Calculated properties

We ran DFT-HSE06 on Ca incorporated on the Y sublattice complexed with N incorporated on the O sublattice (CaY–NO) in cubic yttrium sesquioxide (charge +2, spin 1, on the Y site with 6 O at a mean 2.28 Å, about C1 symmetry, nucleus: Y with 5 O at 2.16 to 2.31 Å and 1 N at 2.70 Å, 2.7 Å from the atom with the most spin) (remark: the isotropic part lacks core polarization) and found that its ⁸⁹Y isotropic hyperfine coupling constant is -2.67 MHz and its ⁸⁹Y uniaxial hyperfine constant (A∥ − a_iso)/2 is -1.04 MHz. We ran DFT-HSE06 on Si incorporated on the Hf sublattice complexed with Y incorporated on the Hf sublattice (SiHf–YHf) in monoclinic hafnium(IV) oxide (space group P21/c) (charge 0, spin 1/2, about C1 symmetry, nucleus: Y with 7 O at 2.14 to 2.77 Å, part of the defect, 4.58 Å from the atom with the most spin) (remark: a lower, rearranged state exists; the isotropic part lacks core polarization) and found that its ⁸⁹Y isotropic hyperfine coupling constant is -2.76 MHz and its ⁸⁹Y uniaxial hyperfine constant (A∥ − a_iso)/2 is -0.75 MHz.